Simulation summary

Compound  System  Theory  Remark  Log10 of the equilibrium fractional coverage by the intact molecule, ignoring reactions (250 °C)
amorphous SiO2 surface bearing 4.1 OH groups per nm²  tricarbonyl(2,3-dimethylbutadiene)ruthenium adsorbed on a full inhibitor layer of butylphosphonic acid (bound by BuPO3H2 + OH* → PC4H10O3* + H2O; 3.4 per nm²), 1.45 nm² cell, gas at 10 Pa  transition-state theory on HSE06-D3(BJ)//r2SCAN+rVV10  not checked against measurements; one patch of a glass that a learned potential made; the slab has a lower form; with estimated vibrations  -9.1